{"compound": "Li6HgCl8", "space_group": "Fm-3m", "method": "PBE", "enthalpy of formation [eV/atom]": -1.57}
{"compound": "TaVO5", "space_group": "I4mm", "method": "PBEsol", "enthalpy of formation [eV/atom]": -2.45}
{"compound": "KLaTi2O6", "space_group": "Amm2", "method": "PBE", "enthalpy of formation [eV/atom]": -3.03}
{"compound": "Ca2PbZrO6", "space_group": "Fm-3m", "method": "PBE", "enthalpy of formation [eV/atom]": -2.31}